Computed values

Q: What does PBEsol ΔSCF on r²SCAN+rVV10 geometries give for a Cl atom (bonded to B; one of 3 alike) of intact adsorbed BCl3 on adsorbate-free Si(100) with buckled Si-Si dimers in a p(2×2) arrangement (areal coverage of 0.85 per square nanometer) (remark: its lab check passed, but had no case like this; at best metastable, as a reacted form is lower)?
A: The Cl 2p3/2 XPS binding energy referred to the vacuum level of the surface before adsorption and calibrated to a single measured peak is 203.28 eV.

Task: estimate the HSE06 ΔSCF on r²SCAN+rVV10 geometries result for a Cl atom (in ClSi; bonded to Si, and to Hf of the surface) of reacted SiCl2 (split into ClSi (on Hf and O) and Cl (on Hf)) on hydroxylated monoclinic HfO₂(1̄11) surface (2.3 terminal OH/nm², 2.3 bridging OH/nm²) (areal coverage of 0.76 per square nanometer) (remark: its lab check passed, but had no case like this; other products may be lower).
Answer: Cl 2p3/2 XPS binding energy referred to the vacuum level of the surface before adsorption and calibrated to a single measured peak 204.26 eV